Simulation summary

Formula  Symmetry  Case  Functional  Near-Fermi-level density of states (DOS, window half-width ≈ 0.2 eV) [states/eV per atom]  Spin polarization near the Fermi level [%]  Maximum atom-resolved spin moment [Bohr magnetons]
Fe2CoNi4  Imm2  on the lattice of Fe2PtNi4  HISS  0.274  -34.73  3.363